optB88-vdW gives ordered Na0.25Li0.75CaTlSn (P-43m) (remark: doubtful: it includes the strain energy of another functional's geometry) an energy of mixing from NaCaTlSn and LiCaTlSn in the F-43m structure of 1.644 meV/atom.